Calculated properties

compound; system; theory; remark; energy of segregation from the same kind of site in bulk NiSi to the most stable site (negative if bound) [eV]
B interstitial at the (111) twin boundary of MnP-type NiSi; 0.88 solute atoms per nm²; DFT (r2SCAN); not checked against measurements; -1.77